Simulation summary

optB88-vdW predicts that the NiNbO₄(001) surface (P2/c, monoclinic) (7.5 Å slab) has an E_vac − E_CBM of 6.8 eV.